DFT results

ωB97X-D3(BJ) predicts that gaseous CuClBr (name: bromochlorocopper) has a harmonic frequency 1 of 4 (lowest to highest) of 22 cm⁻¹, a harmonic frequency 2 of 4 (lowest to highest) of 40 cm⁻¹, a harmonic frequency 3 of 4 (lowest to highest) of 276 cm⁻¹ and a harmonic frequency 4 of 4 (lowest to highest) of 471 cm⁻¹.

DFT-r2SCAN gives an O atom (bonded to 3 In and 1 Zn; to 3 In without the defect; 2.83 Å from the defect) at interstitial H (charge -1; as H on metal; nearest metals Zn at 1.8 Å, In at 1.8 Å, Ga at 2.3 Å, Zn at 2.6 Å and In at 3.5 Å) in amorphous InGaZnO_x (In/Ga/Zn molar ratio 3/1/2) (remark: not checked against measurements; a learned potential made the glass; usually not the lowest form at this charge; without the cell's charged background, about 0.2 eV higher per unit of positive charge; with the core hole its sign may differ) an O 1s XPS binding energy shift (initial-state approximation) referenced to the mean of all O sites in the defect-free film of -0.57 eV and an initial-state contribution to the O 1s binding energy shift, referenced to the same atom with no defect present of 0.11 eV.